Computed values

According to collision-limit rate theory on r²SCAN-D4//ωB97X-D3(BJ), the vapor-phase ligand metathesis of NbF5 with Ga(CH3)3 giving Nb(CH3)F4 and Ga(CH3)2F (remark: not checked against measurements; no saddle was found, and the real rate may be far lower) has a log10 of an upper limit on the rate constant (cm³ molecule⁻¹ s⁻¹) at 100 °C in the high-pressure limit of -13.1, a log10 of an upper limit on the rate constant (cm³ molecule⁻¹ s⁻¹) at 200 °C in the high-pressure limit of -12.1, a log10 of an upper limit on the rate constant (cm³ molecule⁻¹ s⁻¹) at 300 °C in the high-pressure limit of -11.4 and a log10 of an upper limit on the rate constant (cm³ molecule⁻¹ s⁻¹) at 400 °C in the high-pressure limit of -10.9.

At the collision-limit rate theory on r²SCAN-D4//ωB97X-D3(BJ) level, the gas-phase ligand exchange YCp3 + Al(CH3)3 → Y(CH3)Cp2 + Al(CH3)2Cp (remark: not checked against measurements; no saddle was found, and the real rate may be far lower) shows a log10 of an upper limit on the rate constant (cm³ molecule⁻¹ s⁻¹) at 100 °C in the high-pressure limit of -23.0, a log10 of an upper limit on the rate constant (cm³ molecule⁻¹ s⁻¹) at 200 °C in the high-pressure limit of -19.5, a log10 of an upper limit on the rate constant (cm³ molecule⁻¹ s⁻¹) at 300 °C in the high-pressure limit of -17.3 and a log10 of an upper limit on the rate constant (cm³ molecule⁻¹ s⁻¹) at 400 °C in the high-pressure limit of -15.7.

At the collision-limit rate theory on CCSD(T)//ωB97X-D3(BJ) level, the protolytic elimination of HCl from In(OH)Cl2 + H2O to form In(OH)2Cl in the gas phase (remark: the same calculation in ωB97M-V missed its lab check on rates; no saddle was found, and the real rate may be far lower) shows a log10 of an upper limit on the rate constant (cm³ molecule⁻¹ s⁻¹) at 100 °C in the high-pressure limit of -20.7, a log10 of an upper limit on the rate constant (cm³ molecule⁻¹ s⁻¹) at 200 °C in the high-pressure limit of -18.3, a log10 of an upper limit on the rate constant (cm³ molecule⁻¹ s⁻¹) at 300 °C in the high-pressure limit of -16.8 and a log10 of an upper limit on the rate constant (cm³ molecule⁻¹ s⁻¹) at 400 °C in the high-pressure limit of -15.7.

According to collision-limit rate theory on CCSD(T)//ωB97X-D3(BJ), the gas-phase protolysis Sn(CH3O)Cl + CH3OH → Sn(CH3O)2 + HCl (remark: the same calculation in ωB97M-V missed its lab check on rates; no saddle was found, and the real rate may be far lower) has a log10 of an upper limit on the rate constant (cm³ molecule⁻¹ s⁻¹) at 100 °C in the high-pressure limit of -18.9, a log10 of an upper limit on the rate constant (cm³ molecule⁻¹ s⁻¹) at 200 °C in the high-pressure limit of -17.1, a log10 of an upper limit on the rate constant (cm³ molecule⁻¹ s⁻¹) at 300 °C in the high-pressure limit of -15.9 and a log10 of an upper limit on the rate constant (cm³ molecule⁻¹ s⁻¹) at 400 °C in the high-pressure limit of -15.0.

According to collision-limit rate theory on ωB97M-V//ωB97X-D3(BJ), the vapor-phase ligand metathesis of RuHCl(CO)3 with BH3 giving RuH2(CO)3 and BH2Cl (remark: not checked against measurements; no saddle was found, and the real rate may be far lower; the pair may be trapped as a complex) has a log10 of an upper limit on the rate constant (cm³ molecule⁻¹ s⁻¹) at 100 °C in the high-pressure limit of -9.2, a log10 of an upper limit on the rate constant (cm³ molecule⁻¹ s⁻¹) at 200 °C in the high-pressure limit of -9.2, a log10 of an upper limit on the rate constant (cm³ molecule⁻¹ s⁻¹) at 300 °C in the high-pressure limit of -9.1 and a log10 of an upper limit on the rate constant (cm³ molecule⁻¹ s⁻¹) at 400 °C in the high-pressure limit of -9.1.

At the collision-limit rate theory on PW6B95-D3(BJ)//ωB97X-D3(BJ) level, the gas-phase protolysis GaF3 + HN(CH3)2 → Ga(N(CH3)2)F2 + HF (remark: the same calculation in ωB97M-V missed its lab check on rates; no saddle was found, and the real rate may be far lower; the pair may be trapped as a complex) shows a log10 of an upper limit on the rate constant (cm³ molecule⁻¹ s⁻¹) at 100 °C in the high-pressure limit of -13.2, a log10 of an upper limit on the rate constant (cm³ molecule⁻¹ s⁻¹) at 200 °C in the high-pressure limit of -12.5, a log10 of an upper limit on the rate constant (cm³ molecule⁻¹ s⁻¹) at 300 °C in the high-pressure limit of -12.1 and a log10 of an upper limit on the rate constant (cm³ molecule⁻¹ s⁻¹) at 400 °C in the high-pressure limit of -11.7.

According to collision-limit rate theory on ωB97M-V//ωB97X-D3(BJ), the gas-phase ligand exchange ScBr3 + Al(C2H5)3 → Sc(C2H5)Br2 + Al(C2H5)2Br (remark: not checked against measurements; no saddle was found, and the real rate may be far lower; the pair may be trapped as a complex) has a log10 of an upper limit on the rate constant (cm³ molecule⁻¹ s⁻¹) at 100 °C in the high-pressure limit of -11.0, a log10 of an upper limit on the rate constant (cm³ molecule⁻¹ s⁻¹) at 200 °C in the high-pressure limit of -10.5, a log10 of an upper limit on the rate constant (cm³ molecule⁻¹ s⁻¹) at 300 °C in the high-pressure limit of -10.2 and a log10 of an upper limit on the rate constant (cm³ molecule⁻¹ s⁻¹) at 400 °C in the high-pressure limit of -10.0.

According to collision theory for hard spheres 5 Å across, the gas-phase oxidative addition Ru(cymene) + PH3 → RuH(cymene)(PH2) (cymene: p-cymene) (remark: not checked against measurements; no saddle was found, and the real rate may be far lower; needs a change of spin, so may be far slower; may be far slower at low pressure) has a log10 of the upper limit to the high-pressure rate constant (cm³ molecule⁻¹ s⁻¹) for the singlet pathway at 100 °C of -9.4, a log10 of the upper limit to the high-pressure rate constant (cm³ molecule⁻¹ s⁻¹) for the singlet pathway at 200 °C of -9.3, a log10 of the upper limit to the high-pressure rate constant (cm³ molecule⁻¹ s⁻¹) for the singlet pathway at 300 °C of -9.3 and a log10 of the upper limit to the high-pressure rate constant (cm³ molecule⁻¹ s⁻¹) for the singlet pathway at 400 °C of -9.3.

At the collision-limit rate theory on PBE0-D3(BJ)//ωB97X-D3(BJ) level, the vapor-phase ligand metathesis of CoCl2 with AlH(CH3)2 giving CoHCl and Al(CH3)2Cl (remark: not checked against measurements; no saddle was found, and the real rate may be far lower; one step's saddle wasn't found in DFT; the pair may be trapped as a complex) shows a log10 of an upper limit on the rate constant (cm³ molecule⁻¹ s⁻¹) at 100 °C in the high-pressure limit of -9.5, a log10 of an upper limit on the rate constant (cm³ molecule⁻¹ s⁻¹) at 200 °C in the high-pressure limit of -9.4, a log10 of an upper limit on the rate constant (cm³ molecule⁻¹ s⁻¹) at 300 °C in the high-pressure limit of -9.4 and a log10 of an upper limit on the rate constant (cm³ molecule⁻¹ s⁻¹) at 400 °C in the high-pressure limit of -9.3.

At the collision-limit rate theory on PBE0-D3(BJ)//ωB97X-D3(BJ) level, the gas-phase ligand exchange NiCl2 + Ga(CH3)3 → Ni(CH3)Cl + Ga(CH3)2Cl (remark: not checked against measurements; no saddle was found, and the real rate may be far lower; the pair may be trapped as a complex) shows a log10 of an upper limit on the rate constant (cm³ molecule⁻¹ s⁻¹) at 100 °C in the high-pressure limit of -9.7, a log10 of an upper limit on the rate constant (cm³ molecule⁻¹ s⁻¹) at 200 °C in the high-pressure limit of -9.6, a log10 of an upper limit on the rate constant (cm³ molecule⁻¹ s⁻¹) at 300 °C in the high-pressure limit of -9.5 and a log10 of an upper limit on the rate constant (cm³ molecule⁻¹ s⁻¹) at 400 °C in the high-pressure limit of -9.5.